Simulation summary

Calculations on Ga on Hf's site next to La on Zr's site in HfZrO4 [Pc] (polar orthorhombic phase, Hf and Zr in alternate (001) planes, charge -1, spin 1/2, about C1 symmetry) with r2SCAN on HSE06 geometries (remark: this charge is never the stable one) yield a net unpaired spin on all gallium atoms combined of 0.00 electrons, a net unpaired spin on all hafnium atoms combined of -0.01 electrons, a net unpaired spin on all lanthanum atoms combined of 0.02 electrons, a net unpaired spin on all oxygen atoms combined of 1.01 electrons and a net unpaired spin on all zirconium atoms combined of -0.02 electrons.
Calculations on Ni on Ge's site in rutile GeO2 [P42/mnm] (charge -1, spin 1/2, about D2h symmetry, nucleus: Ni with 6 O at 1.88 to 2.00 Å, part of the defect and with the most spin) with DD-PBE0 on HSE06 geometries (remark: not checked against measurements) yield a nuclear quadrupole coupling constant e²qQ/h of ⁶¹Ni of -58.6 MHz.
Calculations on Al-doped rutile TiO2 with 2 Al replacing Ti and 1 O vacancy per 8 formula units (film orientation: (101), strain: 50% of that for lattice match to IrO2, configuration: lowest-energy found, space group: P1, axes: ideal rutile) with DFT (PBEsol) (remark: not checked against measurements; the film keeps a shear from its dopants' order; undoped rutile TiO2 comes out much too soft; includes local shifts around the defects) yield a formal-charge ionic polarization of 13.5 μC/cm2.
Calculations on the ligand transfer F* + AlF(CH3)2 → CH3* + AlF2(CH3), which hands CH3 to a top Zn atom (originally bonded to 4 F and 1 O) on fluorinated wurtzite ZnO(10-10), with 11.9 F per nm² (1.34 nm² cell) with rev-vdW-DF2//r2SCAN+rVV10 (remark: not checked against measurements; the surface is metastable, as it has a lower form) yield an E(most strongly bound state found) − E(separated reactants) of -2.26 eV and a ΔE from the most strongly bound state found to the isolated products of 1.76 eV.
With PBEsol on HSE06 geometries, we obtain for a defect pair of tin substituting for silicon and sulfur substituting for oxygen in quartz (SiO2) [P3221] (charge +1, spin 1/2, about C1 symmetry, nucleus: S with 1 Si at 2.17 Å and 1 Sn at 2.45 Å, part of the defect and with the most spin) a CQ(³³S) of -23.8 MHz and a Voronoi spin population of the atom of 0.718 electrons.
Calculations on the reaction HfCp2N* → HfCp2* + N* on Hf/N-terminated HfN(100) with harmonic transition-state theory on RPBE//rev-vdW-DF2 (remark: the barrier may be far too high, as the path may not begin at the reactant's lowest pose) yield a log10 of the reverse rate constant in s⁻¹ at 300 °C, per site at unit coverages of 8.3.
Calculations on an MFM capacitor of wurtzite-structure Al0.67Sc0.33N (0001) on Pt(111) and under W(110), with the electrodes shorted (8 cation planes thick, ordered alloy with zigzag chains of the rarer cation, fcc Pt and bcc W strained to fit the film, abrupt single-domain model, at the top electrode) with LDA on r2SCAN+rVV10 geometries (remark: the same calculation in r2SCAN+rVV10 missed its lab check; an electrode reconstructed; includes any change in the interface's bonding) yield an electron barrier change ΔΦn upon polarization switching (away from the electrode minus toward it) of -0.35 eV.
Calculations on a single W adatom on the Hf(0001) surface with DFT (PBEsol) (remark: functionals disagree on its spin) yield a distance to the closest Hf atom at the energetically most favorable site of 2.52 Å, a perpendicular height over the clean surface's highest atom, in the most favorable site of 1.72 Å and an adatom spin moment magnitude (Hirshfeld) at the preferred adsorption site of 0.26 μ_B.
With r2SCAN meta-GGA, we obtain for the recoil ejection of NH3 from the surface of clean TiN(100) surface after addition of 22.4 H/nm² (COM kick to NH3 along the outward normal, 1 N-Ti bond to slab, group's N at depth 0.64 Å from topmost atom, A_cell = 0.71 nm², T = 0 K) (remark: not checked against measurements) an energy to remove a neutral NH3 fragment to infinity without any relaxation of 1.15 eV.
With r2SCAN meta-GGA, we obtain for an In atom (bonded to 4 O and 1 H; to 5 O without the defect; 1.95 Å from the defect) at an O vacancy holding two H (charge 0; as two H on metals; the missing O was bonded to 2 In and 2 Ga; nearest metals Ga at 2.0 Å, Ga at 2.0 Å, In at 2.6 Å, In at 2.6 Å and Ga at 3.5 Å) in amorphous indium gallium oxide with an atomic In:Ga ratio of 2:1 (remark: not checked against measurements; a learned potential made the glass; with the core hole its sign may differ) an initial-state In 1s core-level shift (CLS) from the mean In binding energy in the defect-free film of 0.40 eV and a change in the atom's initial-state In 1s binding energy on introducing the defect of -0.12 eV.
Calculations on a defect pair of a gallium vacancy and calcium substituting for gallium in beta-Ga2O3 (4-fold O-coordinated Ga site (mean distance 1.84 Å) and 4-fold O-coordinated Ga site (mean distance 1.84 Å), total magnetic moment 4 μB for q = +2 and 3 μB for q = +1, metastable configuration for q = +1) with r2SCAN meta-GGA (remark: it has rearranged away from the named sites; one charge is never the lowest (negative U); the same atoms are lower as another defect; the spin is unsure; the carrier changes its orbital on the way; one charge would lose its carrier to a band; a real capture probably passes through an excited state; from an extrapolated curve; such barriers missed their lab check, and real ones can be far lower) yield a classical electron capture barrier at charge +2 from the configuration coordinate diagram of 1.90 eV and a Marcus-theory energy barrier to electron capture, initial charge +2 of 1.73 eV.
Calculations on the band of the rock of CH3 bonded to C (the 2nd highest in wavenumber of 3 such; 2 modes per cell) at the reacting site before the step O-H* + O-SiH2(NHtBu)* → (O)2SiH2* + tBuNH2 (earlier: SiH2(NHtBu)2 binds at O-H and loses NHtBu as tBuNH2) on a-InGaZnO4 with 6.9 surface OH sites per nm² (cell area 1.2 nm²) with rev-vdW-DF2 (remark: such values missed their lab check in r2SCAN+rVV10; one small patch, and a learned potential made the glass) yield a harmonic vibrational frequency (intensity-weighted average) of 1026 cm^-1.
With HSE06 hybrid DFT, we obtain for a defect pair of yttrium substituting for hafnium and tin substituting for hafnium in monoclinic HfO2 (most stable geometry for each charge state) (remark: not checked against measurements) a trap level Et − Ev (0/+) of 0.28 eV, a pressure coefficient of ε(+1/0) − EV of -6 meV/GPa and a pressure derivative of the (+1/0) level depth below the conduction-band minimum of 7 meV/GPa.
With RPBE on r2SCAN geometries, we obtain for an extra Hf atom in amorphous Ru80P20 (relaxed from the largest voids, mean over sites) (remark: not checked against measurements; a learned potential made the glass) a heat of solution relative to bulk Hf of -0.87 eV.
Calculations on an Al atom (bonded to 3 Cl, and to 2 O of the surface) of intact adsorbed AlCl3 on hydroxylated monoclinic ZrO2(-111) surface (4.5 bridging OH/nm²) (surface concentration Γ = 0.75 nm⁻²) with HSE06 ΔSCF on r2SCAN+rVV10 geometries (remark: not checked against measurements; a bond of the surface opens) yield an Al 2p3/2 CLS relative to Al coordinated to 3 Cl in an isolated AlCl3 molecule of -3.37 eV.
Calculations on a polar Pca2_1 Hf0.5Zr0.5O2(001) slab between the (110) faces of two tungsten electrodes shorted together (8 cation planes thick, ordered alloy, bcc W strained to fit the film, single domain, polarization counted from cubic fluorite, with Ga in place of all the outermost cations and 1/2 O removed for each outermost cation at its top interface, polarized toward the top interface, at the interface that the polarization points toward) with r2SCAN+rVV10 (remark: not checked against measurements; an interface reacted) yield an areal density of contacts between oxygen in the film and tungsten in the electrode of 11.4 per nm², a closest O(film)···W(electrode) contact of 2.00 Å, an avg. contact length, film O to electrode W of 2.09 Å, an areal density of contacts between gallium in the film and tungsten in the electrode of 21.5 per nm², a closest Ga(film)···W(electrode) contact of 2.51 Å and an avg. contact length, film Ga to electrode W of 2.89 Å.
Calculations on an In atom (with a share of the trapped electrons; neighbours O at 2.10, 2.13, 2.21 and 2.36 Å; nearest metal In at 2.86 Å; 2.94 Å from the defect) at interstitial H (charge -1; as a hydroxyl; nearest metals In at 2.6 Å, Zn at 2.6 Å, Zn at 2.6 Å, In at 2.7 Å and In at 2.8 Å) in amorphous In-Ga-Zn oxide (In:Ga:Zn = 2:1:2) with LAK ΔSCF on r2SCAN geometries (remark: not checked against measurements; a learned potential made the glass; it may ionize in a larger cell; metals trap two of the electrons, and in HSE06 such forms are almost never as stable as charge +1; without the cell's charged background, about 0.2 eV higher per unit of positive charge) yield an In 3d XPS binding energy shift vs. the mean over In atoms in the defect-free film of -0.51 eV.
Calculations on the N_Ni–O_Ni defect pair, with both N and O off-center, in NiSi [Pnma] (MnP-type, 96-site supercell, r = 2.45 Å (lattice-site spacing 2.65 Å), sharing 1 host neighbour(s), Si neighbours: 4 for N, 3 for O) with r2SCAN meta-GGA yield a relaxation volume change ΔV_rel on pairing of -3.2 Å^3, a greatest distance moved by a host atom of 1.14 Å, a net Bader charge of nitrogen of -2.38 e, a shortest nitrogen-silicon distance of 1.83 Å, a distance of the nitrogen atom from its nominal lattice position of 1.00 Å and a net Bader charge of oxygen of -1.70 e.
With HSE06 on r2SCAN geometries, we obtain for an O atom (bonded to 1 In and 2 Ga; 1.92 Å from the defect) at interstitial H (charge +1; as a hydroxyl; nearest metals Ga at 2.2 Å, In at 2.6 Å, In at 2.6 Å, In at 2.7 Å and In at 2.7 Å) in amorphous indium gallium oxide with an atomic In:Ga ratio of 3:1 (remark: such values missed their lab check; a learned potential made the glass) a ¹⁷O C_Q of 4.92 MHz.
Calculations on the reaction CH3CH2OH* → CH2CH2OH* + H* on Mo(110) precovered with 1.8 CH2CHCHCH2 per nm² (1.12 nm² cell) with harmonic transition-state theory on optB88-vdW//rev-vdW-DF2 (remark: the same calculation in rev-vdW-DF2 missed its lab check on clean surfaces' barriers; the layer has a lower arrangement that the search missed; any barrier to entering the layer is left out) yield a log10(reaction probability per collision from the gas) at 300 °C, site blocking by the layer ignored of -3.3.
With RPBE, we obtain for a single adatom of W on the Ir(111) substrate capped with one pseudomorphic Pt layer (remark: the same calculation in r2SCAN+rVV10 missed its lab check on metal adatoms; the added element's arrangement is assumed) an adatom adsorption energy E_ads (gas-phase atom as zero, negative if bound) of -4.279 eV.
With DD-PBE0, we obtain for an O vacancy in amorphous SnO2 (mean over sites) (remark: a learned potential made the glass; not checked against measurements; only 6 of 24 sites gave a value; in r2SCAN it would probably ionise first at most sites; a larger cell would probably lower r2SCAN's barrier at most sites) a lowest single-hop vacancy migration barrier, charge 0 of 2.16 eV.
Calculations on lead substituting for aluminum in alpha-Al2O3 (spin-polarized, total moment 1 μB at charge state 0 and 0 μB at charge state -1) with r2SCAN meta-GGA (remark: this method missed its lab check) yield a trap level Et − Ev (-/0) of 3.55 eV and a trap depth Ec − Et (-/0) of 3.60 eV.
Calculations on an O atom (bonded to 2 In and 1 Ga; 3.10 Å from the defect) at an O vacancy (charge 0; the missing O was bonded to 3 In and 1 Ga; nearest metals Ga at 1.5 Å, In at 2.0 Å, In at 2.4 Å, In at 2.5 Å and Ga at 3.5 Å) in amorphous indium gallium oxide with an atomic In:Ga ratio of 1:1 with HSE06 on r2SCAN geometries (remark: such values missed their lab check; a learned potential made the glass) yield a ¹⁷O C_Q of 4.84 MHz.